Crystal & Space group & Functional & Result \\
\hline
Cu2S4TiZn & I-42m & DFT (r2SCAN) & u$_{rms}$ of Cu along c at 298 K 0.137 Å; rms displacement of Cu perpendicular to c at 298 K 0.125 Å; u$_{rms}$ of Zn along c at 298 K 0.116 Å; rms displacement of Zn perpendicular to c at 298 K 0.117 Å; u$_{rms}$ of Ti along c at 298 K 0.096 Å; rms displacement of Ti perpendicular to c at 298 K 0.093 Å \\
CsNaSe & P4/nmm & r2SCAN+rVV10 & u$_{rms}$ of Cs along c at 298 K 0.156 Å; rms displacement of Cs perpendicular to c at 298 K 0.158 Å; u$_{rms}$ of Na along c at 298 K 0.152 Å; rms displacement of Na perpendicular to c at 298 K 0.141 Å; u$_{rms}$ of Se along c at 298 K 0.140 Å; rms displacement of Se perpendicular to c at 298 K 0.126 Å \\